Simulation summary

MACE-MPA-0 (machine-learned potential) gives BaHfS3 (R-3c) a lowest optical phonon at the zone centre (negative if imaginary) of 18.38 cm⁻¹.